compound, symmetry, functional, centroid of the occupied ruthenium d states [eV]
Re2Ru5B13, "P3m1, no. 156", r²SCAN, -4.27
LuRuB2, "Pnma, no. 62", r²SCAN, -2.99
ReRu2B5, "P-6m2, no. 187", r²SCAN, -3.92